{"compound": "a free-standing (100) film of 6 cation layers cut from cubic (fluorite, Fm-3m) CeO2", "system": "with 1 HCl taken up on each face per 29 Å² cell", "method": "r2SCAN on r2SCAN+rVV10 geometries", "remark": "not checked against measurements; sensitive to the arrangement of H", "absolute electrostatic potential energy difference between the vacuum regions on either side of the slab [eV]": 0.00}